Simulation summary

According to r2SCAN+D4, the zirconium titanium telluride ZrTiTe4 in P2/m, No. 10 has a formation energy from the elements of -0.93 eV per atom.